Computed values

crystal	space group	theory	remark	energy of mixing from UN2 and WN2 in the Fm-3m structure [meV/atom]
U3WN8	Pm-3m	DFT-r2SCAN	doubtful: the cell and its end members may not have kept one structure	65.98